Sr3Ca5Mn7FeO24 (space group Cm) by r²SCAN+U => DOS at E$_{F}$ 0.047 per eV per atom
orthorhombic CaV$_{3}$Sb$_{4}$ (space group Fmmm, no. 69) by r²SCAN => DOS at E$_{F}$ 0.44 per eV per atom
monoclinic PdZn$_{11}$In (space group C2/m, no. 12) by r²SCAN => DOS at E$_{F}$ 0.29 per eV per atom
SrAu2GaSn (space group P4/nmm) by r²SCAN => DOS at E$_{F}$ 0.42 per eV per atom
orthorhombic CaAu$_{2}$Zn (space group Pnma, no. 62) by r²SCAN => DOS at E$_{F}$ 0.36 per eV per atom
orthorhombic MnSb (space group Pmma, no. 51) by r²SCAN => DOS at E$_{F}$ 0.47 per eV per atom
monoclinic Pd$_{3}$Au$_{4}$Zn (space group C2/m, no. 12) by r²SCAN => DOS at E$_{F}$ 0.36 per eV per atom
RuAgSb6 (space group C2/m) by r²SCAN+rVV10 => DOS at E$_{F}$ 0.44 per eV per atom